Within LAK on r2SCAN geometries, an O atom (bonded to 2 Ga and 1 Zn at 1.82 to 1.97 Å) in amorphous InGaZnO4 of low density (5.24 g/cm³) (defect-free, quenched sample 8) (remark: such values missed their lab check; a learned potential made the glass) is found to have a ¹⁷O quadrupole coupling constant (C_Q) of 4.41 MHz.

An O atom (bonded to 1 In, 1 Ga and 2 Zn; 2.48 Å from the defect) at interstitial H (charge +1; as a hydroxyl; nearest metals Zn at 2.4 Å, In at 2.5 Å, Ga at 2.6 Å, Ga at 2.9 Å and In at 2.9 Å) in amorphous In-Ga-Zn oxide (In:Ga:Zn = 3:1:2) was studied in LAK on r2SCAN geometries (remark: such values missed their lab check; a learned potential made the glass; includes a lasting rearrangement of the glass), where its ¹⁷O quadrupole coupling constant (C_Q) equals 1.63 MHz.